First-principles data

MVS run on Ni2Cr(0 0 1) in I4/mmm, 5.3 Å thick finished: electron work function = 4.4 eV
hybrid DFT (HSE06) run on MgZnCdS2Se in Cc finished: median energy of optical transitions = 7.285 eV, formation energy referenced to the Cmc21 phases of Mg2CdS2Se and Zn2CdS2Se = 2.598 meV/atom